Computed values

| formula | space group | method | result |
|---|---|---|---|
| Hg5SeS4 | R3m | r²SCAN+rVV10 | heat of formation -0.2 eV/atom |
| Zr2V3Ni | P63/mmc | r2SCAN | crystal density 6.85 g/cm³; signed distance to the hull of all other phases (positive above) 27 meV atom⁻¹; cohesive energy 5.13 eV/atom; density of states at the Fermi level 0.78 per eV per atom |